DFT results

gas-phase reaction MoO2Cl2 → MoO2Cl + Cl
functional: optB88-vdW//PBE0-D3(BJ)
enthalpy change for the reaction at 298 K: 426.1 kJ/mol

gas-phase reaction Al(CH3CH(CH2)CH3)Cl2 → AlCl2 + CH3CH(CH2)CH3
functional: rev-vdW-DF2//PBE0-D3(BJ)
remark: not checked against measurements
enthalpy change for the reaction at 298 K: 310.1 kJ/mol

gas-phase reaction MoCl5 + Si(CH3)(OSiH3)3 → Mo(CH3)Cl4 + SiCl(OSiH3)3, second reactant: a molecular model of a methyl; surface modeled: a low-k organosilicate
functional: r2SCAN-D4//ωB97X-D3(BJ)
remark: not checked against measurements
molar reaction enthalpy ΔrH at T = 298 K: -2.4 kJ/mol

the gas-phase reaction Zr(NHMe)4 → ZrH(NHMe)3 + HN=CH2
functional: ωB97M-V//PBE0-D3(BJ)
remark: not checked against measurements
ΔH(298 K) of reaction: 198.6 kJ/mol
Gibbs energy change on reaction at 298 K and 1 bar: 154 kJ/mol
Gibbs energy change on reaction at 500 K and 1 bar: 123 kJ/mol
Gibbs energy change on reaction at 700 K and 1 bar: 92 kJ/mol

gas-phase reaction Hf(OEt)4 + H2O → Hf(OH)(OEt)3 + EtOH
functional: ωB97M(2)//PBE0-D3(BJ)
remark: not checked against measurements
ΔH(298 K) of reaction: 11.8 kJ/mol

the gas-phase reaction GaMe2(O2CH) → GaHMe2 + CO2
functional: PBE0-D3(BJ)
remark: not checked against measurements
ΔH(298 K) of reaction: 112.8 kJ/mol
ΔrS(298 K, 1 bar): 153 J/(mol K)

the gas-phase reaction BH2(iBu) → BH + isobutane
functional: ωB97M(2)//PBE0-D3(BJ)
remark: not checked against measurements
ΔH(298 K) of reaction: 357.5 kJ/mol

gas-phase reaction SiH3Me + HF → SiH3F + CH4
functional: CCSD(T)//PBE0-D3(BJ)
ΔH(298 K) of reaction: -129.3 kJ/mol

gas-phase reaction SiH₂I₂ + CH₃OH → SiH₂IOCH₃ + HI
functional: r2SCAN-D4//ωB97X-D3(BJ)
molar reaction enthalpy ΔrH at T = 298 K: -28.3 kJ/mol

gas-phase reaction Al(N(CH3)2)2(iPr-amd) → Al(N(CH3)2)2 + iPr-amd, iPr-amd: N,N'-diisopropylacetamidinate
functional: r2SCAN+rVV10//PBE0-D3(BJ)
remark: not checked against measurements
enthalpy change for the reaction at 298 K: 473.0 kJ/mol

gas-phase reaction AlEt3 + H2O → AlEt2(OH) + C2H6
functional: ωB97M(2)//PBE0-D3(BJ)
remark: not checked against measurements
ΔH(298 K) of reaction: -153.3 kJ/mol

gas-phase reaction Zn(NEt2)2 + HF → ZnF(NEt2) + HNEt2
functional: ωB97M(2)//PBE0-D3(BJ)
remark: not checked against measurements
ΔH(298 K) of reaction: -46.9 kJ/mol

the gas-phase ligand exchange MoF6 + Al(CH3)3 → Mo(CH3)F5 + Al(CH3)2F
functional: r2SCAN-D4//ωB97X-D3(BJ)
remark: not checked against measurements
molar reaction enthalpy ΔrH at T = 298 K: -58.7 kJ/mol

gas-phase reaction CH2CHCHCCH2 → CH2CHCHCCH + H
functional: ωB97M(2)//PBE0-D3(BJ)
enthalpy change for the reaction at 298 K: 349.6 kJ/mol

WOF₄ + SiH₂Cl₂ → WOClF₃ + SiH₂ClF (gas-phase ligand exchange)
functional: PW6B95-D3(BJ)//ωB97X-D3(BJ)
remark: not checked against measurements
molar reaction enthalpy ΔrH at T = 298 K: -21.6 kJ/mol

gas-phase reaction Ru(tmm)(CO)2 + Si(OH)3(Si(OH)3) → Ru(Si(OH)3)2(tmm)(CO)2, second reactant: a molecular model of an oxygen vacancy, which is an Si-Si bond; surface modeled: silica; tmm: trimethylenemethane
functional: PBE0-D3(BJ)//ωB97X-D3(BJ)
remark: not checked against measurements
molar reaction enthalpy ΔrH at T = 298 K: -176.4 kJ/mol

the gas-phase reaction SnCl4 + NH3 → SnCl3(NH2) + HCl
functional: CCSD(T)//PBE0-D3(BJ)
remark: not checked against measurements
ΔH(298 K) of reaction: 62.8 kJ/mol

gas-phase reaction Rh(C2H4)2(acac) → Rh(C2H4)(acac) + C2H4, acac: acetylacetonate
functional: ωB97M(2)//PBE0-D3(BJ)
remark: not checked against measurements
enthalpy change for the reaction at 298 K: 188.2 kJ/mol

gas-phase reaction Ca(OMe)2 → CaH(OMe) + HCHO
functional: CCSD(T)//PBE0-D3(BJ)
remark: not checked against measurements
ΔH(298 K) of reaction: 246.1 kJ/mol

gas-phase reaction AlH2(N(CH3)2) → AlH2 + N(CH3)2
functional: RPBE//PBE0-D3(BJ)
remark: not checked against measurements
enthalpy change for the reaction at 298 K: 343.3 kJ/mol

gas-phase reaction PMe3 + NH3 → PMe2(NH2) + CH4
functional: r2SCAN-D4//PBE0-D3(BJ)
remark: not checked against measurements
ΔH(298 K) of reaction: -21.7 kJ/mol

the gas-phase reaction CH2CHCHO → CH2CHCO + H
functional: r2SCAN-D4//PBE0-D3(BJ)
enthalpy change for the reaction at 298 K: 341.5 kJ/mol

gas-phase reaction BF3 + H2O → BF2(OH) + HF
functional: ωB97M(2)//PBE0-D3(BJ)
ΔH(298 K) of reaction: 9.1 kJ/mol

the gas-phase reaction IrO2 → Ir + O2
functional: RPBE//PBE0-D3(BJ)
remark: not checked against measurements; spin-orbit coupling is treated only roughly
enthalpy change for the reaction at 298 K: 483.5 kJ/mol

gas-phase reaction CoI2 → Co + I2
functional: PBE0-D3(BJ)
remark: not checked against measurements; spin-orbit coupling is treated only roughly
enthalpy change for the reaction at 298 K: 389.4 kJ/mol
entropy change of the reaction at 298 K and 1 bar: 118 J/(mol K)

gas-phase reaction W(NEtMe)5 → WH(NEtMe)4 + MeN=CHMe
functional: ωB97M-V//PBE0-D3(BJ)
remark: not checked against measurements
ΔH(298 K) of reaction: 104.6 kJ/mol
Gibbs energy change on reaction at 298 K and 1 bar: 44 kJ/mol
Gibbs energy change on reaction at 500 K and 1 bar: 2 kJ/mol
Gibbs energy change on reaction at 700 K and 1 bar: -38 kJ/mol

SiH₂I₂ + Al(C₂H₅)₃ → SiHI₂CH₂CH₃ + AlH(C₂H₅)₂ (gas-phase ligand exchange)
functional: r2SCAN-D4//ωB97X-D3(BJ)
remark: not checked against measurements
molar reaction enthalpy ΔrH at T = 298 K: -21.5 kJ/mol

the gas-phase reaction Rh(EtCp)(CO)2 → Rh(CO)2 + EtCp
functional: CCSD(T)//PBE0-D3(BJ)
remark: not checked against measurements
enthalpy change for the reaction at 298 K: 393.6 kJ/mol

the gas-phase reaction Al(CH3O)I2 → AlI2 + CH3O
functional: PBE0-D3(BJ)
remark: not checked against measurements
enthalpy change for the reaction at 298 K: 423.5 kJ/mol
entropy change of the reaction at 298 K and 1 bar: 161 J/(mol K)

gas-phase reaction SiH3(NEt2) + NH3 → SiH3(NH2) + HNEt2
functional: r2SCAN-D4//PBE0-D3(BJ)
remark: not checked against measurements
ΔH(298 K) of reaction: -4.6 kJ/mol

gas-phase reaction Mg(hfac)2 + H2O → Mg(OH)(hfac) + Hhfac, hfac: hexafluoroacetylacetonato
functional: PBE0-D3(BJ)
remark: not checked against measurements
ΔH(298 K) of reaction: 158.3 kJ/mol
ΔrS(298 K, 1 bar): 70 J/(mol K)

gas-phase reaction AlHBr2 → AlBr + HBr
functional: rev-vdW-DF2//PBE0-D3(BJ)
remark: the same calculation in ωB97M-V missed its lab check
enthalpy change for the reaction at 298 K: 193.2 kJ/mol